Calculations on 2H-LiTaSe2 with HSE06 with spin-orbit coupling yield a calculated band gap of 1.0 eV. Calculations on Ta3CAs [Cmcm, #63] with r2SCAN yield a share of sunlight that a flat surface absorbs of 40 %, a plasmonic quality −ε1/ε2 at 633 nm of 0.08, a reflectance at 633 nm of 52 %, a transmittance of daylight through a film 10 nm thick of 27 %, a contrast of the reflectance between polarisations at 633 nm of 6 points and a ratio of the second-greatest to the greatest of the three principal plasma energies of 0.95.